Computed values

## rhombohedral NbMo6 [R-3]
vdW-DF2 results
density of states within about 0.4 eV of the Fermi level: 0.602 states/eV per atom

## monoclinic KTlI2 [C2/m]
mTASK results
calculated band gap: 5.56 eV